Calculated properties

Task: estimate the HSE06 result for monoclinic GaAl2N3 (space group Cm).
Answer: bulk modulus in HSE06 208 GPa, shear modulus in HSE06 125 GPa and Young's modulus in HSE06 313 GPa

Task: estimate the r2SCAN result for the (110) surface of Ti2TaTl (space group Cmcm).
Answer: surface energy 1.52 J/m²

Q: What does r2SCAN give for MoMn3Ni12 (space group Im-3m)?
A: The net moment is 1.06 μB per atom.

Task: estimate the r2SCAN result for the (102) surface of SrCa3Cu (space group P21/m).
Answer: work function 2.79 eV

Q: What does r2SCAN give for interstitial O (O_i) in rhombohedral ordered Ga0.5Al1.5O3 (space group R-3)?
A: The binding energy of one added O atom is -3.59 eV, the volume that one added O atom takes up is 7.3 Å³ and the change of the cell's net moment with one O atom added is 0.00 μB.

Q: What does r2SCAN+rVV10 give for orthorhombic Sc3SbTe2 (space group Immm)?
A: The net moment is 0.00 μB per atom.

Task: estimate the r2SCAN result for monoclinic K2PbIn2O6 (001) (space group C2/m) (remark: may be polar).
Answer: surface energy 1.54 J/m²

Task: estimate the r2SCAN result for the (111) surface of Hf2TcGa2 (space group P4/mbm).
Answer: work function 4.21 eV

Q: What does r2SCAN give for rhombohedral Ta2Mn3Ir (10-17) (space group R-3m)?
A: The work function is 4.05 eV.

Task: estimate the r2SCAN result for the (221) surface of TiTaTc2 (space group Fm-3m).
Answer: work function 4.04 eV

Task: estimate the a hydrogen-like model (on r2SCAN's band mass) result for the H interstitial (H_i) in orthorhombic MgTa2N4 (space group Cmcm) (remark: a hydrogen-like estimate).
Answer: defect's donor level, below the conduction-band bottom 0.00 eV and defect's deepest level, from the nearer band edge 0.00 eV

Task: estimate the r2SCAN+rVV10 result for orthorhombic barium metavanadate (space group C222).
Answer: volume 15.5 Å³ per atom

Task: estimate the r2SCAN result for monoclinic CrPd16Si15 (space group Cm).
Answer: bulk modulus 158 GPa

Q: What does r2SCAN give for orthorhombic Al4SnO7 (space group Pmn21)?
A: The depth of the self-trapped hole's level is 1.82 eV and the hole self-trapping energy is 0.74 eV.

Q: What does HSE06, as a correction to r2SCAN+rVV10 give for tetragonal magnesium indium telluride (100) (space group I-4) (remark: about 0.4 eV less on a face of like energy)?
A: The ionisation energy by HSE06 is 6.25 eV and the electron affinity by HSE06 at the most stable face is 4.19 eV.

Q: What does r2SCAN give for antifluorite magnesium methanide?
A: The bulk modulus is 98 GPa.
As measured, it has a bulk modulus of 87 GPa (cubic).